Computed values

r²SCAN+rVV10 gives a surface Si atom (bonded to 4 O, and to N of the adsorbate; 1.4 Å below the adsorbate-free surface's top heavy atom) beside intact adsorbed SiH(NMe2)3 on dehydrated a-SiO2 (strained, exposed Si sites, 1.4 free OH nm⁻²) (θ = 0.69 nm⁻²) (remark: one small patch, and a learned potential made the glass; the surface is metastable, as it has a lower form; at best metastable, as a reacted form is lower) a distance from Si to its nearest bonded O neighbour of 1.70 Å, a longest Si–O bond of 1.75 Å and a distance from surface Si to the bonded N atom of the adsorbate of 1.95 Å.